a mean-field microkinetic model on rev-vdW-DF2 (worse than guessing on published processes) predicts that a two-step thermal ALD cycle Ni(dmap)2 → B<sub>2</sub>H<sub>6</sub> depositing Ni on Ni(111) (doses: 10 Pa for 2 s then 100 Pa for 10 s, with 5 s purges, dmap: 1-dimethylamino-2-propoxide) (remark: this model missed its lab check; may miss an oxide, with no Hubbard U; the model has no sink for the precursor's carbon, so any that stays limits growth; saturation is unsure, as dense layers rebuild the surface; no growth of Ni, with solid B favoured; that may be false, as this functional puts deposition too far uphill; the precursor alone deposits more if its residues can form a compound; not yet steady) has a net Ni growth per cycle (200 °C) of 0.060 atoms/nm².